Crystal & Space group & Theory & Remark & Energy of mixing ΔE$_{mix}$ (reference states: SrAg$_{2}$GeS$_{4}$ and CaAg$_{2}$GeS$_{4}$, both in space group I222) [meV/atom] \\
\hline
ordered Sr$_{0.5}$Ca$_{0.5}$Ag$_{2}$GeS$_{4}$ & P222 & HSEsol & doubtful: it includes the strain energy of another functional's geometry & 1.626 \\